[HSEsol] Mg4SiGe3N8 [P1, #1] (remark: doubtful: it includes the strain energy of another functional's geometry): mixing energy relative to MgSiN2 and MgGeN2 in the Pna21 structure = 3.305 meV per atom